First-principles data

ScGaO3 (space group Pnma), (001) surface, 10.0 Å film by MACE-MPA-0 (machine-learned potential) → γ_surf 1.4 J/m²
LiFeP (space group #129), Fe-site Co, 1 out of 8 by r2SCAN → lattice constant a 3.671 angstrom, cell parameter along the c axis 5.829 angstrom, mean dopant-site bond length (CN = 4) 2.200 angstrom, change in average atomic volume -0.279 %
VWGe2Si2 (space group #123) by PBEsol → enthalpy of formation -0.3 eV/atom
low cristobalite (silica), (1 0 0) surface plane, 7.6 Å thin film by PBE → γ_surf 0.5 J/m²; vs experiment: SiO2 (amorphous): mean surface energy 0.26 J/m² (296 K, total surface energy (enthalpy), heat of solution)